Computed values

With transition-state theory on rev-vdW-DF2//r²SCAN+rVV10, we obtain for the reaction O-H* + Ru(tmm)(CO)3 → O-Ru(CO)3(tmm·H)* (Ru(tmm)(CO)3 = tricarbonyl(trimethylenemethane)ruthenium) on monoclinic HfO2(-111) hydroxylated to 2.3 OH/nm² at terminal sites and 2.3 OH/nm² at bridging sites (at a gas pressure of 10 Pa, in a 1.31 nm² simulation cell) (remark: this method missed its lab check on sticking probabilities; a lower path may exist; the adsorbed and transition states count from slightly different forms of the surface; the reference surface relaxed to a lower form; the surface rearranged as it relaxed; with estimated vibrations) a log10 k_fwd (k_fwd in s⁻¹, adsorbed reactant) at 250 °C of -0.1. With transition-state theory on rev-vdW-DF2//r²SCAN+rVV10, we obtain for the reaction N-H* + Ru(EtCp)(NC4H4) → N-Ru(NC4H4)* + EtCpH (Ru(EtCp)(NC4H4) = (ethylcyclopentadienyl)(pyrrolyl)ruthenium) on amorphous Si3N4 with 4.3×10¹⁴ cm⁻² NH2 and 4.3×10¹⁴ cm⁻² NH (at a gas pressure of 10 Pa, in a 1.16 nm² simulation cell) (remark: this method missed its lab check on sticking probabilities; its edge-sharing tetrahedra may be unusually reactive; one patch of a glass that a learned potential made; the slab has a lower form) a log10 k_fwd (k_fwd in s⁻¹, adsorbed reactant) at 250 °C of -4.1. Calculations on the reaction [C8H18O3P]H* + HfCl4 → [C8H18O3P]HfCl3* + HCl at a full inhibitor layer of octylphosphonic acid (bound by OctPO3H2 → PC8H18O3* + ½ H2; 5.4 per nm²) on clean W(110) (at a gas pressure of 10 Pa, in a 1.48 nm² simulation cell) with transition-state theory on rev-vdW-DF2//r²SCAN+rVV10 (remark: not checked against measurements; from a constrained structure, not a true saddle; with estimated vibrations) yield a log10 k_fwd (k_fwd in s⁻¹, adsorbed reactant) at 250 °C of -32.6. With transition-state theory on optB88-vdW//r²SCAN+rVV10, we obtain for the reaction Ru(acac)2(CO)2 → RuC12H14O6* (in which its C bonds to the surface's O; Ru(acac)2(CO)2 = bis(acetylacetonato)dicarbonylruthenium) on amorphous TiO2 with 4.1 OH/nm² (at a gas pressure of 10 Pa, in a 1.46 nm² simulation cell) (remark: r2SCAN+rVV10 missed its lab check on sticking probabilities; a lower, reacted state exists; one patch of a glass that a learned potential made; with estimated vibrations) a log10 k_fwd (k_fwd in s⁻¹, adsorbed reactant) at 250 °C of 2.7. Calculations on the reaction MoOCl4 → MoOCl3* + Cl* on amorphous SiO2 with a surface F density of 4.1 nm⁻² (at a gas pressure of 10 Pa, in a 1.45 nm² simulation cell) with transition-state theory on rev-vdW-DF2//r²SCAN+rVV10 (remark: this method missed its lab check on sticking probabilities; one patch of a glass that a learned potential made; the slab has a lower form; with estimated vibrations) yield a log10 k_fwd (k_fwd in s⁻¹, adsorbed reactant) at 250 °C of -13.3. With transition-state theory on rev-vdW-DF2//r²SCAN+rVV10, we obtain for the reaction [C6H6N]* + SiH2(NEt2)2 → NEt2* + [C6H6N]SiH2(NEt2) (SiH2(NEt2)2 = bis(diethylamino)silane) at a full inhibitor layer of aniline (bound by aniline → C6H6N* + ½ H2; 5.4 per nm²) on bare Cu(111) (1.48 nm² cell, gas at 10 Pa) (remark: not checked against measurements; a higher saddle may lie on the way; a surface atom is drawn up, over an unknown barrier; an unconfirmed saddle; the top may be a constrained point on the way into the layer; with estimated vibrations) a log10 k_fwd (k_fwd in s⁻¹, adsorbed reactant) at 250 °C of -11.9. With transition-state theory on optB88-vdW//r²SCAN+rVV10, we obtain for the reaction MoF6 → MoF6* (between the inhibitors) at a full inhibitor layer of butanal (bound by butanal → C4H7O* + ½ H2; 5.9 per nm²), less one molecule per cell, on clean Mo(110) (at a gas pressure of 10 Pa, in a 1.54 nm² simulation cell) (remark: not checked against measurements; from a constrained structure, not a true saddle; the adsorbed precursor is ionized, so this holds only at about one per cell; the top may be a constrained point on the way into the layer; with estimated vibrations) a log10 k_fwd (k_fwd in s⁻¹, adsorbed reactant) at 400 °C of 7.0. With transition-state theory on rev-vdW-DF2//r²SCAN+rVV10, we obtain for the reaction [C4H9S]* + SiH2(NEt2)2 → NEt2* + [C4H9S]SiH2(NEt2) (SiH2(NEt2)2 = bis(diethylamino)silane) at a full inhibitor layer of butanethiol (bound by BuSH → C4H9S* + ½ H2; 5.7 per nm²), less one molecule per cell, on clean Ru(0001) (at a gas pressure of 10 Pa, in a 1.57 nm² simulation cell) (remark: not checked against measurements; from a constrained structure, not a true saddle; with estimated vibrations) a log10 k_fwd (k_fwd in s⁻¹, adsorbed reactant) at 250 °C of -22.2.